DFT results

Crystal	Space group	Method	Result
Ag₂HgSnS₂Se₂	P1, #1	DFT-HSE06	theoretical E_g 0.71 eV
Li₃AcAs₂	P3̄m1, #164	SevenNet-l3i5 (machine-learned potential)	elastic modulus C44 22.97 GPa; polycrystalline Poisson's ratio ν (Hill average) 0.296; longitudinal wave speed c_L in a polycrystal 3.650 km s⁻¹; v_t (polycrystal) 1.963 km s⁻¹; elastic Debye temperature θ_D 237.9 K